DFT (PBEsol) run on Y2HfO5 (Cmcm), +2.4% biaxial strain in the (001) plane, other dimensions held finished: calculated band gap = 4.04 eV
B3PW91 run on Cu4I3Cl (P-43m), -0.5% biaxial strain in the (001) plane (remark: doubtful: the step to a band edge, which was taken from another method's bands, may not hold here) finished: calculated band gap = 2.59 eV